{"compound": "cubic Mo3Si", "space_group": "Pm-3n", "system": "randomly distributed substitutional Cl on Mo sites, concentration 8% on the molybdenum sublattice, 6.2 per 100 sites overall, frozen ions, orientationally averaged", "method": "PBEsol + Kubo-Greenwood", "remark": "many defects may have changed form on relaxing", "residual resistivity [μΩ cm]": 86.6, "residual resistivity per defect concentration [μΩ cm per % of sites]": 14}